Simulation summary

Calculations on AlIn3N2As2 (space group P3m1) with LAK (remark: doubtful: it includes the strain energy of another functional's geometry) yield a mixing enthalpy with respect to P3m1 Al2NAs and P3m1 In2NAs of 143.3 meV per atom.
Calculations on AlInNAs (space group P3m1) with RPBE (remark: doubtful: it includes the strain energy of another functional's geometry) yield a mixing enthalpy with respect to P3m1 Al2NAs and P3m1 In2NAs of -73.94 meV per atom.